Computed values

## TiBr adsorbed on the Si-terminated C54-TiSi2(111) surface precovered with 8.8 Si atoms/nm², lateral cell area: 1.36 nm²
rev-vdW-DF2 results
nearest-neighbour Ti_ads–Si_surf distance: 2.46 Å
shortest bond from adsorbate Ti to surface Ti: 3.20 Å
intra-adsorbate Ti–Br bond length: 2.37 Å

## TiI4 adsorbed on the Si/Ti-terminated Ti5Si3(0001) surface
rev-vdW-DF2 results
remark: the program warned about an electronic state; some starts fell apart, so it may be short-lived
nearest-neighbour Ti_ads–Si_surf distance: 2.41 Å
shortest bond from adsorbate Ti to surface Ti: 3.21 Å
nearest-neighbour I_ads–Ti_surf distance: 2.78 Å
max. Ti-I bond length (adsorbate): 3.04 Å